Computed values

| compound | space group | system | functional | remark | surface energy σ [J m-2] | lab value |
|---|---|---|---|---|---|---|
| GaP | - | (110) surface plane, slab thickness = 3.8 Å | revPBE | doubtful: it includes the strain energy of another functional's geometry | 0.5 | surface energy = 1.5 J/m² (single crystal, (110) face, indentation bend fracture) |
| orthorhombic Pb₄SnSeTe₄ | No. 44 | (100) surface plane, slab thickness = 4.6 Å | revPBE | doubtful: it includes the strain energy of another functional's geometry | 0.1 | - |
| tetragonal BiAsO₄ | No. 88 | (001) surface plane, slab thickness = 11.9 Å | PBE | - | 0.4 | - |
| BiSb | R3m | (11-20) surface, 6.6 Å film | PBEsol | doubtful: it includes the strain energy of another functional's geometry | 0.6 | - |
| hexagonal CaCuP | No. 194 | (11-20) surface plane, slab thickness = 6.1 Å | PBE | - | 1.1 | - |
| hexagonal ZnTiO₃ | - | (0001) surface plane, slab thickness = 9.2 Å | rigid-ion Morse (force field) | - | 1.0 | - |
| orthorhombic VSn₂ | No. 70 | (010) surface plane, slab thickness = 4.7 Å | PBEsol | - | 1.0 | - |
| dhcp Co | - | (0001) surface plane, slab thickness = 18.2 Å | MACE-MPA-0 (machine-learned potential) | - | 2.2 | Co (Fm-3m): mean surface energy = 2.282 J/m² (high temperature, near melting point) |
| tetragonal LaRu₂P₂ | No. 139 | (101) surface plane, slab thickness = 3.8 Å | r2SCAN | doubtful: it includes the strain energy of another functional's geometry | 1.7 | - |
| rhombohedral Ta₂BP | No. 166 | (11-20) surface plane, slab thickness = 6.7 Å | PBEsol | - | 2.7 | - |
| monoclinic CsReN₂F₂ | No. 15 | (001) surface plane, slab thickness = 9.2 Å | PBEsol | - | 0.1 | - |
| rhombohedral ZnGeN₂ | No. 160 | (11-20) surface plane, slab thickness = 9.7 Å | PET-OMAD-S (machine-learned potential) | - | 1.2 | - |
| trigonal TaSi₂C₂Sn | No. 156 | (11-20) surface plane, slab thickness = 7.8 Å | PET-OMat-S (machine-learned potential) | - | 1.6 | - |
| orthorhombic AgCu₃O₂ | No. 64 | (110) surface plane, slab thickness = 8.7 Å | MACE-MPA-0 (machine-learned potential) | - | 0.7 | - |
| rhombohedral NiPt | No. 166 | (10-10) surface plane, slab thickness = 4.6 Å | PBEsol | - | 2.3 | - |
| rhombohedral ordered Mg₀.₂Zn₀.₈S₀.₂Se₀.₈ | No. 160 | (11-20) surface plane, slab thickness = 6.1 Å | PBE | - | 0.4 | - |
| monoclinic Ge₂Sb₂Te₅ | No. 8 | (010) surface plane, slab thickness = 9.2 Å | PBE | - | 0.2 | - |
| tetragonal ordered Sn₀.₅Si₀.₅O₂ | No. 113 | (100) surface plane, slab thickness = 11.3 Å | PBEsol | doubtful: it includes the strain energy of another functional's geometry | 1.0 | - |
| LaMnFeGe2 | I-4m2 | (100) surface, 4.1 Å film | MACE-MPA-0 (machine-learned potential) | - | 1.3 | - |
| orthorhombic PdNiGeSi | No. 25 | (110) surface plane, slab thickness = 4.6 Å | PBE | doubtful: it includes the strain energy of another functional's geometry | 0.8 | - |
| trigonal GaAl₂P₂As | No. 156 | (11-20) surface plane, slab thickness = 3.9 Å | r2SCAN | doubtful: it includes the strain energy of another functional's geometry | 0.7 | - |
| FeNi2Zn | Pmmm | (110) surface, 4.1 Å film | PBE | doubtful: it includes the strain energy of another functional's geometry | 1.9 | - |
| AuAg3 | R-3m | (11-20) surface, 5.7 Å film | PBEsol | - | 1.2 | - |
| purple plague (Al₂Au) | - | (111) surface plane, slab thickness = 6.9 Å | MACE-MPA-0 (machine-learned potential) | - | 0.9 | - |